* GaN, S(N)-V(Ga) complex, charge -1, spin 1/2, about C1 symmetry, nucleus: Ga with 3 N at 1.92 to 1.94 Å and 1 S at 2.27 Å, 5.27 Å from the atom with the most spin: r2SCAN on HSE06 geometries (remark: the isotropic part lacks core polarization; in a test radical the isotropic part was over 25% off the all-electron value) ⁶⁹Ga isotropic hyperfine coupling 11.7 MHz, axial hyperfine coupling constant b of ⁶⁹Ga (with A∥ = a + 2b) 2.99 MHz